Q: What does LDA give for L10 FePd in P4/mmm (spins up-up-down)?
A: The net moment is 0.5 μB per atom.
Measurements on FePd (disordered fcc, Fm-3m) find a saturation moment per atom of 1.5 μB (298 K, atomically disordered).